Computed values

HSE06-D3(BJ)//r2SCAN+rVV10 gives the ligand transfer F* + Hhfac → hfac* + HF, which hands hfac to a top Zr atom (originally bonded to 6 F) on amorphous ZrF4 (a-ZrF4) (1.39 nm² cell) (remark: not checked against measurements; one site of one small amorphous model; other bonds change too) a reaction energy (from the separated reactants to the separated products) of 0.06 eV and a desorption energy of the gaseous product of 0.50 eV.

rev-vdW-DF2 predicts that Al(CH3)F(ads) → Al(CH3)(ads) + F(ads) on Al-terminated Ni2Al3(10-11) (remark: this method puts whole depositions too far uphill) has a reaction energy (each species adsorbed separately) of -0.29 eV.

r2SCAN+rVV10 gives the etch step (*Ge)2GeBr2 + F(g) → (*Ge)GeBr2F + *Ge• (F• breaking the Ge-Ge back bond; once the site has reacted with 1 Br2) on Ge(100)-(2×1), with one Br on each dimer atom (1.28 nm² cell) (remark: not checked against measurements; includes the strain of a crowded layer; its electronic state is in doubt; one ligand starts as a bridge to another atom; other bonds change too) a reaction energy (from the separated reactants to the product) of -4.17 eV.

RPBE//rev-vdW-DF2 predicts that the surface reaction cyclo[C(CH3)(NCH3)N(CH3)SiH]* -> cyclo[C(CH3)(NCH3)N(CH3)Si]* + H* on mixed Ni–Si-terminated NiSi(010) (cell setting with b < a < c) (remark: not checked against measurements; a bond is so stretched that an adsorbate may be little more than its pieces) has a reaction energy (each species adsorbed separately) of -0.23 eV.

ωB97M-V//r2SCAN+rVV10 gives the ligand transfer F* + Si(CH3)4 → CH3* + SiF(CH3)3, which hands CH3 to the added Ga atom (originally bonded to 6 F) on GaF3(01-12) with a single extra GaF3 formula unit (2.01 nm² cell) (remark: not checked against measurements; a surface atom is also pulled from its site) a reaction energy (from the separated reactants to the adsorbed products, before desorption) of -2.19 eV.

rev-vdW-DF2 gives conversion of the ring species cyclo[CH2CH2CH2CH2CH2CH2CH2CH]* to cyclo[CH2CH2CH2CH2CH2CH2CHCH]* with release of H* onto Ir(100) (remark: not checked against measurements) a reaction energy (each species adsorbed separately) of -0.75 eV.

RPBE//rev-vdW-DF2 gives dissociation of adsorbed W(C6H6) into W* and C6H6* on W(110) (remark: this method puts whole depositions too far uphill; an adsorbate's ring lies on the surface, and has nearly left its metal) a reaction energy (each species adsorbed separately) of -0.19 eV.

rev-vdW-DF2 gives the reaction cyclo[CH(Si)CHCHCHCH]* → (Cp)* + Si* on Mo/Si-terminated tetragonal MoSi2(110) (remark: not checked against measurements) a reaction energy (each species adsorbed separately) of -0.37 eV.

rev-vdW-DF2 gives the reaction CCHCH2CHCCHCHCO* → CHCHCCHCH2CHC* + CO* on Pt(111) (remark: not checked against measurements) a reaction energy (each species adsorbed separately) of -0.61 eV.

r2SCAN+rVV10//rev-vdW-DF2 predicts that CH3CC(a) → CH2CC(a) + H(a) on Ti5Si3(0001)-Si/Ti (remark: not checked against measurements; run without spin, with rev-vdW-DF2's change with spin added; the program warned about an electronic state) has a reaction energy (each species adsorbed separately) of -0.23 eV.

RPBE//rev-vdW-DF2 predicts that the reaction SiH3CH3* → SiH2CH3* + H* on Si-terminated NbSi2(10-12) precovered with 3.9 N(CH3)2 per nm² (1.53 nm² cell) (remark: not checked against measurements; an adsorbed state may be short-lived; the surface itself rearranges) has a reaction energy (each species adsorbed separately) of 0.06 eV.

RPBE//r2SCAN+rVV10 predicts that the ligand transfer F* + Sn(acac)2 → acac* + SnF(acac), which hands acac to a top Sc atom (originally bonded to 5 F) on (100) ScF3 at the fivefold site (1.62 nm² cell) (remark: not checked against measurements; the product has a lower form) has a reaction energy (from the separated reactants to the separated products) of 0.95 eV and a desorption energy of the gaseous product of 0.95 eV.

rev-vdW-DF2 on r2SCAN+rVV10 geometries gives the reaction Al-O + HCl → Al-Cl + H-O of one molecule with one Al-O bond in amorphous HfAl2O5 (mean over 3 typical bonds) (remark: the same calculation in r2SCAN+rVV10 missed its lab check on reaction energies; a learned potential made the glass; the search is unsure in glasses with a metal; many such bonds gave no path; at some sites the attacked bond doesn't fully break; at some sites it includes a lasting rearrangement of the glass) a reaction energy (from the free gas and the empty glass, negative if favourable) of 2.08 eV.

HSE06-D3(BJ)//r2SCAN+rVV10 predicts that the etch step *OH + *OH → *O + H2O(g) (H2O forming from OH and a neighbouring OH; once the site has reacted with 2 HF) on bare NiO(100) (1.38 nm² cell) (remark: not checked against measurements; no Hubbard U; the initial surface may have a lower form; the reference surface relaxed to a lower form) has a reaction energy (to the separated products) of 1.21 eV.

optB88-vdW//rev-vdW-DF2 gives the reaction CuI* → Cu* + I* on Al/Cu-terminated θ-CuAl2(101) (remark: this method puts whole depositions too far uphill) a reaction energy (each species adsorbed separately) of -0.11 eV.

HSE06-D3(BJ)//r2SCAN+rVV10 with a CCSD(T) cluster correction predicts that the reaction O-H* + O-Al(OMe)2* → (O)2Al(OMe)* + MeOH (later ligand exchange; following O-H* + Al(OMe)3 → O-Al(OMe)2* + MeOH; the grafted Al is bonded to one O and one OH of the surface) on a-SiO2 slab with a surface OH concentration of 4.1 per nm² (1.45 nm² cell) (remark: not checked against measurements; one patch of a glass that a learned potential made) has a reaction energy (to the separated products) of 1.55 eV, a reaction energy (to the adsorbed products, before desorption) of -0.15 eV and a desorption energy of the gaseous product of 1.70 eV.

RPBE//rev-vdW-DF2 predicts that the reaction Al(acac)I* → AlI* + acac* on Al/Cu-terminated η2-CuAl(001) (axes b < c < a) (acac: acetylacetonate) (remark: this method puts whole depositions too far uphill) has a reaction energy (each species adsorbed separately) of 0.63 eV.

RPBE//r2SCAN+rVV10 gives the etch step *TiF2 + HF(g) → *TiF2-F + H (on 1 F) (HF splitting its H-F bond; once the site has reacted with 2 HF) on bare anatase TiO2(001) (1.28 nm² cell) (remark: not checked against measurements; other bonds change too; the product isn't quite the equation's; the surface is metastable, as it has a lower form) a reaction energy (from the separated reactants to the product) of -0.27 eV.

rev-vdW-DF2 gives N2H4* dissociation to NH2NH* + H* on NH/Mo(321) with 12.6 NH species/nm² (1.11 nm² cell) (remark: not checked against measurements) a reaction energy (each species adsorbed separately) of -1.17 eV.

rev-vdW-DF2//r2SCAN+rVV10 gives the reaction O-H* + AlHMe2 → O-AlMe2* + H2 (first ligand exchange) on (0001) surface of α-Al2O3, hydroxylated with 15.3 bridging OH per nm² (1.37 nm² cell) (remark: not checked against measurements; other bonds change too) a reaction energy (from the separated reactants to the separated products) of -1.93 eV, a reaction energy (from the separated reactants to the adsorbed products, before desorption) of -2.02 eV and a desorption energy of the gaseous product of 0.09 eV.

ωB97M-V//r2SCAN+rVV10 gives the etch step *PH2 + *PH → *P + PH3(g) (PH3 forming from PH2 and a neighbouring PH; once the site has reacted with 3 HBr) on bare InP(110) surface (1.47 nm² cell) (remark: not checked against measurements; other bonds change too; the initial surface may have a lower form; the reference surface relaxed to a lower form) a reaction energy (to the separated products) of 1.87 eV and a reaction energy (to the separated products, at the best site found) of 1.05 eV.

r2SCAN+rVV10//rev-vdW-DF2 predicts that the surface reaction SiF4(a) → SiF3(a) + F(a) on the Si termination of HfSi(210) (unit cell axes b < c < a) (remark: not checked against measurements) has a reaction energy (each species adsorbed separately) of -0.84 eV.

RPBE//r2SCAN+rVV10 predicts that the reaction SiH4(g) + H* → SiH3* + H2(g) (exchange with a surface group; the molecule's H atom bonds to the surface group's H atom, and the rest of the molecule stays on the surface) at a surface P atom on H:In0.5Ga0.5P(001)-2×2 (one H on each dimer, 1.28 nm² cell) (remark: not checked against measurements; one random arrangement of the alloy) has a reaction energy (from the separated reactants to the separated products) of 0.08 eV, a reaction energy (from the separated reactants to the separated products, at the best site found) of -0.08 eV, a reaction energy (from the separated reactants to the adsorbed products, before desorption) of 0.08 eV and a desorption energy of the gaseous product of 0.00 eV.

RPBE//rev-vdW-DF2 predicts that the reaction cyclo[C(CH2CH3)(SiI2)CHCHCHCH]* → (EtCp)* + SiI2* on Co/Si-terminated CoSi2(110) (remark: not checked against measurements; an adsorbate has partly split) has a reaction energy (each species adsorbed separately) of -0.34 eV.